* stannite Cu2HgSiTe4 (#121), palladium-for-silicon substitution (PdSi), 1 out of 4: PET-MAD-S 1.6+D3(BJ) (machine-learned potential) substitution energy E_sub 0.5 eV